Calculated properties

We ran GGA-PBEsol on Na3AlCSe (space group Ima2) (+2% biaxial strain in the (001) plane) and found that its longest Se bond length in the first coordination shell is 3.264 Å and its strain perpendicular to the (001) plane is -1.639 %.

When antimonselite (Sb$_{2}$Se$_{3}$) (+2% (100) biaxial strain) is calculated with r2SCAN+D3(BJ), the longest Se bond length in the first coordination shell is 2.821 Å and the strain perpendicular to the (100) plane is -1.779 %.

When MoS$_{4}$Se$_{4}$W$_{3}$ (space group Pm) (uniaxial strain ε = -0.75% along [010]) is calculated with PBE+D3(BJ), the longest Se bond length in the first coordination shell is 2.539 Å and the mean strain normal to the load axis is 0.126 %.

When ReSSe (space group P$\bar{1}$) (-2% (001) biaxial strain) is calculated with PBE+D3(BJ), the longest Se bond length in the first coordination shell is 2.595 Å and the strain perpendicular to the (001) plane is 2.073 %.

When ordered PbS$_{0.75}$Se$_{0.25}$ (space group Cmmm) (-3% (001) biaxial strain) is calculated with GGA-PBE, the longest Se bond length in the first coordination shell is 3.057 Å and the strain perpendicular to the (001) plane is 2.338 %.

We ran GGA-PBEsol on FeHSe$_{2}$ (space group Pnnm) (+1.6% (001) biaxial strain) and found that its longest Se bond length in the first coordination shell is 1.714 Å and its strain perpendicular to the (001) plane is -1.060 %.

We ran GGA-PBE on CuSSe (space group Pca2$_{1}$) (+2% (001) biaxial strain) and found that its longest Se bond length in the first coordination shell is 2.215 Å and its strain perpendicular to the (001) plane is -2.016 %.

When Cd$_{6}$HgPbSe$_{8}$ (space group Pm) (+1% (001) biaxial strain) is calculated with GGA-PBEsol, the longest Se bond length in the first coordination shell is 2.896 Å and the strain perpendicular to the (001) plane is -1.035 %.

We ran PBE+D3(BJ) on Mo4SSe7 (space group Pm) (+1.2% uniaxial strain along [100]) and found that its longest Se bond length in the first coordination shell is 2.542 Å and its mean strain normal to the load axis is -0.220 %.

When S$_{2}$SeTeZn$_{4}$ (space group Pmm2) (-1% (010) biaxial strain) is calculated with GGA-PBEsol, the longest Se bond length in the first coordination shell is 2.435 Å and the strain perpendicular to the (010) plane is 0.777 %.

We ran LDA on MnSe (space group Pmc21) (-3% uniaxial strain along [100]) and found that its longest Se bond length in the first coordination shell is 2.410 Å and its mean strain normal to the load axis is 1.069 %.

We ran GGA-PBEsol on MnNiSSe (space group Pmc2$_{1}$) (uniaxial strain ε = -1% along [100]) and found that its longest Se bond length in the first coordination shell is 2.467 Å.

We ran GGA-PBE on Hf$_{2}$Se$_{6}$Sn (space group Immm) (external pressure of 4 GPa) and found that its longest Se bond length in the first coordination shell is 3.062 Å and its volume strain ε$_{V}$ is -5.404 %.

We ran PBE+D3(BJ) on VPt2Se4Te2 (space group C2/m) (+0.8% uniaxial strain along [010]) and found that its longest Se bond length in the first coordination shell is 2.574 Å and its mean strain normal to the load axis is -0.307 %.

When Se$_{4}$SnTa (space group P2/m) (uniaxial strain ε = +4.5% along [001]) is calculated with PBE+D3(BJ), the longest Se bond length in the first coordination shell is 2.870 Å and the mean strain normal to the load axis is -1.345 %.

We ran GGA-PBEsol on CuInSSe (space group Pmm2) (-1.5% uniaxial strain along [100]) and found that its longest Se bond length in the first coordination shell is 2.588 Å and its mean strain normal to the load axis is 0.516 %.

We ran GGA-PBE on CdSeTeZn (space group Pm) (-1% (001) biaxial strain) and found that its longest Se bond length in the first coordination shell is 2.684 Å and its strain perpendicular to the (001) plane is 0.895 %.

We ran r²SCAN on LuAgSe2 (space group P212121) (-1.2% uniaxial strain along [100]) and found that its longest Se bond length in the first coordination shell is 2.828 Å.

When CdMnSe$_{2}$ (space group C2/m) (+1% (010) biaxial strain) is calculated with GGA-PBEsol, the longest Se bond length in the first coordination shell is 2.854 Å and the strain perpendicular to the (010) plane is -1.016 %.

We ran PBE+D3(BJ) on ordered WS$_{0.75}$Se$_{1.25}$ (space group Cm) (uniaxial strain ε = -3% along [010]) and found that its longest Se bond length in the first coordination shell is 2.549 Å and its mean strain normal to the load axis is 0.482 %.

We ran PBE+D3(BJ) on monoclinic InSe (space group C2/m) (uniaxial strain ε = +2.25% along [010]) and found that its longest Se bond length in the first coordination shell is 2.741 Å and its mean strain normal to the load axis is -0.919 %.

We ran GGA-PBEsol on HfSe$_{8}$Ti$_{2}$Zr (space group Pmm2) (+2% (001) biaxial strain) and found that its longest Se bond length in the first coordination shell is 2.681 Å and its strain perpendicular to the (001) plane is -1.185 %.

We ran PBE+D3(BJ) on ordered P$_{2}$S$_{1.5}$Se$_{1.5}$ (space group Cm) (+1.2% (001) biaxial strain) and found that its longest Se bond length in the first coordination shell is 2.586 Å and its strain perpendicular to the (001) plane is -0.729 %.

When SbSeS (space group C2/m) (at 1 GPa) is calculated with PBE+D3(BJ), the longest Se bond length in the first coordination shell is 2.808 Å and the volume strain ε$_{V}$ is -2.948 %.

We ran GGA-PBEsol on Mg$_{3}$S$_{4}$Se$_{4}$Zn$_{5}$ (space group Pm) (uniaxial strain ε = +1.5% along [010]) and found that its longest Se bond length in the first coordination shell is 2.556 Å and its mean strain normal to the load axis is -0.478 %.

We ran GGA-PBEsol on Se$_{7}$Te$_{2}$ (space group P1) (external pressure of 2 GPa) and found that its longest Se bond length in the first coordination shell is 2.663 Å and its volume strain ε$_{V}$ is -5.728 %.

We ran GGA-PBEsol on FeKSe$_{2}$ (space group C2/c) (+1.5% (001) biaxial strain) and found that its longest Se bond length in the first coordination shell is 2.318 Å and its strain perpendicular to the (001) plane is -0.401 %.

When S$_{2}$Se (space group C2) (-1% (010) biaxial strain) is calculated with PBE+D3(BJ), the longest Se bond length in the first coordination shell is 2.413 Å and the strain perpendicular to the (010) plane is 1.238 %.

We ran PBE+D3(BJ) on Mo3ReS5Se3 (space group Pm) (+0.75% biaxial strain in the (001) plane) and found that its longest Se bond length in the first coordination shell is 2.547 Å and its strain perpendicular to the (001) plane is -0.349 %.

When Ga$_{4}$SSe$_{2}$Te (space group Cm) (-1.2% (001) biaxial strain) is calculated with rev-vdW-DF2, the longest Se bond length in the first coordination shell is 2.467 Å and the strain perpendicular to the (001) plane is 0.872 %.

When ordered Sn$_{0.5}$Ge$_{0.5}$Se (space group Cmc2$_{1}$) is calculated with rev-vdW-DF2, the longest Se bond length in the first coordination shell is 3.342 Å.

When marcasite-type CuSe$_{2}$ (-1.6% (001) biaxial strain) is calculated with GGA-PBEsol, the longest Se bond length in the first coordination shell is 2.525 Å and the strain perpendicular to the (001) plane is 1.902 %.